Simulation summary

HSE06 gives the Zn_Ga-Ca_Ga associate in GaN (charge -1, spin 1/2, about Cs symmetry, nucleus: Ca with 4 N at 2.21 to 2.26 Å, part of the defect, 2.23 Å from the atom with the most spin) (remark: the isotropic part lacks core polarization) a ⁴³Ca hyperfine tensor eigenvalue of smallest absolute value of -11.9 MHz, an intermediate-magnitude principal value of the ⁴³Ca hyperfine tensor of -12.0 MHz and a principal ⁴³Ca hyperfine coupling largest in magnitude of -32.2 MHz. HSE06 gives the Cl_O-Ca_Ga associate in beta-Ga2O3 in C2/m (charge +1, spin 1/2, on the O site with 3 Ga at a mean 1.91 Å and the Ga site with 6 O at a mean 2.00 Å, about C1 symmetry, nucleus: Ca with 5 O at 2.11 to 2.36 Å and 1 Cl at 2.55 Å, part of the defect, 2.36 Å from the atom with the most spin) (remark: the isotropic part lacks core polarization) a ⁴³Ca hyperfine tensor eigenvalue of smallest absolute value of 1.95 MHz, an intermediate-magnitude principal value of the ⁴³Ca hyperfine tensor of 2.52 MHz and a principal ⁴³Ca hyperfine coupling largest in magnitude of 2.62 MHz.